According to PBEsol+DMFT at 600 K with a fixed double counting, Pd13S2 [P-1] has a magnetic-ion contribution to the states at the poorer edge of the DMFT gap (0 if there is no gap or a wide band sets it) of 0.00 %.
At the PBEsol+DMFT at 600 K level, 2H-BaMnO3 [P6_3/mmc] (double counting: following, bands: pbesol, kelvin: 600) shows a magnetic-ion contribution to the states at the poorer edge of the DMFT gap (0 if there is no gap or a wide band sets it) of 59 %.
According to PBEsol+DMFT at 600 K with a fixed double counting, GeSiTi [Cmcm] has a magnetic-ion contribution to the states at the poorer edge of the DMFT gap (0 if there is no gap or a wide band sets it) of 0.00 %.
At the r²SCAN+DMFT at 600 K with a fixed double counting level, Co4LaRu [Cmmm] (double counting: fixed, bands: r2scan, kelvin: 600) shows a magnetic-ion contribution to the states at the poorer edge of the DMFT gap (0 if there is no gap or a wide band sets it) of 0.00 %.
At the PBEsol+DMFT at 600 K with a fixed double counting level, TiTa4Se5S3 [P63mc] (double counting: fixed, bands: pbesol, kelvin: 600) shows a magnetic-ion contribution to the states at the poorer edge of the DMFT gap (0 if there is no gap or a wide band sets it) of 0.00 %.